Calculated properties

According to PET-OMAD-S (machine-learned potential), monoclinic Ta<sub>5</sub>Sb<sub>2</sub>As<sub>2</sub> (space group C2/m, no. 12) has a shear modulus (Hill average) of 69.66 GPa, a Young's modulus (Hill average) of 174.8 GPa, a highest zone-centre vibration of the computed cell of 258.5 cm⁻¹, an energy of mixing from Ta5As4 and Ta5Sb4 in the I4/m structure of -18.01 meV/atom, a Poisson's ratio (Hill average) of 0.255 and a longitudinal speed of sound in a polycrystal of 4.110 km/s.
According to PW91, a freestanding sheet of ordered BiSbTe<sub>0.5</sub>Se<sub>2.5</sub> (remark: doubtful: it includes the strain energy of another functional's geometry) has an energy of mixing from BiSbTe3 and BiSbSe3 as such sheets of 27.42 meV/atom.
According to r2SCAN, a (11-20)-oriented trigonal WHfC surface (space group P3m1, no. 156) (7.7 Å thick film) has a work function of 3.46 eV.
According to PBE, a (100)-oriented ferroelectric orthorhombic hafnium(IV) oxide surface (5.2 Å thick film) (remark: doubtful: it includes the strain energy of another functional's geometry) has a surface energy of 1.16 J/m2.
At the rigid-ion Morse (force field) level, rhombohedral ordered Ge<sub>0.5</sub>Sn<sub>0.5</sub>TiO<sub>4</sub> (space group R3m, no. 160) (remark: doubtful: the cell and its end members may not have kept one structure) shows an energy of mixing from GeTi3O8 and GeSn3O8 in the R3m structure of 10.34 meV/atom.
According to r2SCAN+rVV10, a freestanding sheet of α-stannous sulfide (3-layer-thick film) has an ionization energy of 4.57 eV. In experiments on SnS (Pnma), the ionisation energy is 4.71 eV (single crystal, 300 K, XPS).
At the HSE06 level, hexagonal VBaSe<sub>3</sub> shows a largest spin moment on one atom of 1.891 μB.
According to PBE+D3, O incorporated on the N sublattice (O<sub>N</sub>) (site 3 of 8) in monoclinic GeSi<sub>2</sub>N<sub>4</sub> (space group Pm, no. 6) (1 out of 16) has a calculated widest gap near the Fermi level of 2.064 eV and a calculated gap between filled and empty levels of 0.000 eV.
At the HSE06@PBE level, a (110)-oriented cubic indium monophosphide surface (space group F-43m, no. 216) (6.3 Å thick film) shows a calculated smallest direct gap of 1.748 eV. Experimentally, bulk InP (F-43m) has a band gap of 1.34 eV (298 K).
According to RPBE, TaNbAsP (space group Imm2) (remark: doubtful) has a mean Fermi velocity of 3.225 10⁵ m/s.
At the rev-vdW-DF2 level, PbGe3SSe3 (space group Pm) shows a calculated band gap of 0.63 eV.
At the PBE+D3 level, a (10-10)-oriented wurtzite aluminium nitride surface (space group P6<sub>3</sub>mc, no. 186) (5.4 Å thick film) (remark: doubtful: it includes the strain energy of another functional's geometry) shows a surface energy of 2.64 J/m2.